Formula	Case	Functional	Remark	Result
InGaZnO4 (amorphous, quench rate = 3 K/ps)	Ga atom (bonded to 4 O; 2.56 Å from the defect) at interstitial H (charge +1; as a hydroxyl; nearest metals Ga at 2.3 Å, Zn at 2.4 Å, Zn at 2.5 Å, Ga at 2.6 Å and Zn at 3.2 Å)	LAK on r2SCAN geometries	such values missed their lab check; a learned potential made the glass	quadrupole coupling C_Q of ⁷¹Ga 31.0 MHz
α-cristobalite SiO2(101) surface with 4.9 single silanol groups per nm²	C atom (in C9H23HfN3; bonded to 3 H and N; C-N 1.46 Å) of the adsorbed product of the step O-Hf(NEtMe)3* + H → O-Hf(NEtMe)2(NMeCHMe)* + H2 (earlier: Hf(NEtMe)4 binds at O-H and loses NEtMe as HNEtMe), coverage = 0.61/nm2	r2SCAN ΔSCF on r2SCAN+rVV10 geometries	not checked against measurements; the product may have lower forms	core-level C 1s binding-energy shift (relative to C bonded to 3 H and N in gaseous Hf(NEtMe)4) 0.45 eV; initial-state part of the C 1s shift (relative to C bonded to 3 H and N in gaseous Hf(NEtMe)4) 0.89 eV; final-state (screening) part of the C 1s shift (relative to C bonded to 3 H and N in gaseous Hf(NEtMe)4) -0.44 eV